Calculated properties

| Crystal | Case | Method | Remark | Result |
|---|---|---|---|---|
| chlorine-terminated m-HfO2(-111) with a Cl surface density of 9.2 nm⁻² | reaction Hf(CF3COO)4* → Hf vacancy + Hf(CF3COO)4(g) at a top Hf atom (originally bonded to 4 O and 3 Cl), cell area 1.31 nm² | rev-vdW-DF2//r²SCAN+rVV10 | not checked against measurements; includes the strain of a crowded layer; may include a rearrangement of the surface | energy required for desorption of the etch product 2.66 eV |
| β-silicon nitride | lead-for-silicon substitution, charge -1, spin 1/2, about Cs symmetry, nucleus: Si with 4 N at 1.65 to 1.76 Å, 3.04 Å from the atom with the most spin, mean of 2 alike | HSE06 hybrid DFT | this charge is never the stable one | net spin within the atom's Voronoi cell 0.003 electrons; s contribution to the site's PAW-sphere spin magnetisation -0.001 electrons; d contribution to the site's PAW-sphere spin magnetisation 0.002 electrons |
| wurtzite AlN co-doped with Ca (8.33% of cation sites) and Ti (8.33% of cation sites) | (0001) layer under equibiaxial strain of -2%, one Al40Ca4Ti4N48 special quasi-random cell, domain-wall-free polarity inversion through the h-BN-like layered structure | r²SCAN+rVV10 | - | average anion displacement relative to the cations 1.240 angstrom; path-averaged effective charge of an anion -2.95 e |
| H loss from cyclo[CH2CH2CH2CH2CH2]* to the surface, giving cyclo[CH2CH2CH2CH2CH]* + H*, on Ir(100) | - | harmonic transition-state theory on RPBE//rev-vdW-DF2 | the reactant is unbound in this method, so this means little | log10 of the forward rate constant in s⁻¹ at 200 °C 8.0; log10 of the forward rate constant in s⁻¹ at 300 °C 8.8; log10 of the forward rate constant in s⁻¹ at 400 °C 9.5 |